Within r2SCAN+rVV10, a 0°-aligned WS₂ bilayer undergoing interlayer slip from AbA-BcB to AbA-CaC stacking (at 1 GPa vertical pressure, sites listed from the bottom up, capitals for anions) (remark: this method missed its lab check) is found to have a shear domain-wall width w from the Frenkel-Kontorova (FK) model of 3.83 nm.
The reaction OH* + tBuCOOH → O2CtBu* + H2O (tBuCOOH = pivalic acid) on amorphous SiO₂ with 4.1 OH per 100 Å² of surface (1.45 nm² periodic slab model) was studied in r2SCAN+rVV10 (remark: one patch of a glass that a learned potential made; the saddle covers only part of the step; the slab has a lower form), where its partial charge of the reacting Si atom at the transition state from Bader analysis equals 3.35 e and its partial charge of the reacting H atom at the transition state from Bader analysis equals 0.66 e.
wurtzite AlN co-doped with Ca (8.33% of cation sites) and Ti (8.33% of cation sites) ((0001) layer biaxially strained by +3%, one Al₄₀Ca₄Ti₄N₄₈ quasirandom cell, no configurational averaging) was studied in r2SCAN+rVV10, where its N effective coordination number equals 3.7 and its mean bond length around N equals 1.930 Å.
the sublimation Cu4(hmds)4(s) → Cu4(hmds)4(g) (molecular crystal, sp. gr. P2/c, Z(primitive) = 2) was studied in PBE0-D4//rev-vdW-DF2 (remark: the same calculation in rev-vdW-DF2 missed its lab check on differences between like compounds), where its electronic sublimation energy (no vibrational corrections) equals 158.1 kJ mol⁻¹, its enthalpy of sublimation at 298 K, estimated as the static sublimation energy minus 2RT equals 153.2 kJ mol⁻¹ and its D4 dispersion correction to the static sublimation energy equals 194.2 kJ mol⁻¹.